DFT results

formula	case	functional	remark	mean effective coordination number of La	mean bond length of La [Å]	mean Bader charge of La [e]	mean number of cations bound to F	mean bond length of F [Å]	mean Bader charge of F [e]
free-standing (101) slab of tetragonal (P42/nmc) Hf0.5Zr0.5O2 with 6 cation layers	indexed on a 3.6 × 3.6 × 5.2 Å cell, Hf and Zr in alternate planes, bare, doped with 1 La for Hf and 1 F for O per 45 Å² cell, dopants in the outermost cation layer	r²SCAN+rVV10	not checked against measurements; the doped film is only metastable	6.9	2.465	2.20	2	2.250	-0.81